First-principles data

* calcium vanadium chromium oxide (CaVCrO4) (Imma, No. 74): DFT-PBEsol largest atomic spin magnetic moment 2.691 μB
* α-manganese telluride, uniaxial [0001] strain of -3%: DFT (r2SCAN) largest atomic spin magnetic moment 4.231 μB [expt.: unstrained MnTe (NiAs type, P63/mmc): ordered moment 5 μB (for Mn)]
* intermetallic Hf3FeNi6 (P-1, No. 2): DFT-PBE largest atomic spin magnetic moment 0.680 μB
* cobalt gallate (Fd-3m, No. 227), uniaxial strain ∥ [110]: +2%, transverse dimensions constant: revPBE largest atomic spin magnetic moment 2.623 μB